Compound	Space group	Functional	Remark	DFT-RPBE transition state energy for dissociative chemisorption of O2 [eV]
Cu7Ge(10-10) surface	P-6m2	RPBE	on the Cu side of (10−10), next to Cu, at a higher saddle than the lowest, with the bond at 1.38 Å	-0.179
Cu8Si(301) surface	I4/mmm	RPBE	on (301), nearest to Cu, at a higher saddle than the lowest, with the bond at 1.27 Å	0.13